Computed values

crystal & symmetry & case & method & result \\
\hline
solid Cr(C13H14)(CO)3 (C13H14 has SMILES C=CCC1C(C)=Cc2ccccc21) & - & P21/c molecular crystal with 4 formula units in the primitive unit cell & rev-vdW-DF2 & crystal density 1.469 g/cc; lattice constant along the unique axis 10.170 angstrom \\
Rh & Fm-3m, no. 225 & Zn randomly substituted for Rh, N_defects/N_sites = 12.0/100 & DFT (PBEsol) & calculated density 12.2 g/cc; (V − V_perfect)/V_perfect at equal number of lattice sites (uncertainty ≥ 0.5 pp) -0.1 % \\